{"formula": "monoclinic Y2Zr2Se7", "sg": "C2/m", "xc": "r²SCAN", "V/N [Å³ per atom]": 32}
{"formula": "monoclinic K2AuCuTe2", "sg": "C2/m", "xc": "PET-OMat-S+D3(BJ) (machine-learned potential)", "frequency of the lowest Γ-point optical mode (negative values denote imaginary frequencies) [cm-1]": 17.68}